First-principles data

Task: estimate the SevenNet-l3i5 (machine-learned potential) result for trigonal Zn2MgO3 in P-3m1.
Answer: total-energy difference E − E_Imm2 61.37 meV per atom